- Si4Se7S in P3m1, #156: r²SCAN+D4 heat of formation -0.4 eV/atom
- Y6TeO12 in R-3, #148: SevenNet-l3i5 (machine-learned potential) volume per atom 14 Å³ per atom
- ZnNbF6 in P312, #149: rSCAN density of states within about 0.2 eV of the Fermi energy 1.546 states/eV per atom
- TiMnSn2O8 in Immm, #71: r²SCAN ρ_calc 5.911 g/cc, avg. NN distance rNN 1.942 angstrom, lattice parameter a 6.128 angstrom, lattice parameter b 6.525 angstrom, unit-cell parameter c 6.579 angstrom, mean distance d_avg of the 6 nearest atoms from the Mn site 1.923 angstrom
- La3YSb4 in Cmmm, #65: vdW-DF2 density of states within about 0.2 eV of the Fermi energy 0.085 states/eV per atom
- Y2CuNi in P4/mmm, #123: r²SCAN+rVV10 density of states within about 0.2 eV of the Fermi energy 0.679 states/eV per atom, ħω_p (directional average) 5.664 eV, in-plane Drude plasma frequency 5.729 eV, bare c-axis plasma frequency ωp,c 5.532 eV, product of resistivity and electron mean free path, averaged over directions 8.897 10⁻¹⁶ Ω m², ρλ figure of merit for basal-plane transport 8.578 10⁻¹⁶ Ω m²
- Co2AsPO8 in P-1, #2: LDA electron effective mass m* 1.04 m_e
- Mg2Be4S3Se3 in P3m1, #156: r²SCAN electron effective mass m* 0.65 m_e
- ZrGa2Al in P4/mmm, #123: r²SCAN heat of formation -0.5 eV/atom
- Al5P3BiSb in R3m: r²SCAN volume per atom 24 Å³ per atom
- rhombohedral tetraaluminium tricarbide in R-3m, #166, uniaxial [1-100] strain of -4.5%, laterally clamped: CHGNet 0.3.0 (machine-learned potential) strain energy 17.37 meV/atom, uniaxial stress (tension positive) -10.94 GPa
- NiGaO3 in P63/mmc, #194, biaxially strained by +1% in the (11-20) plane: r²SCAN+SOC calculated band gap 0.0 eV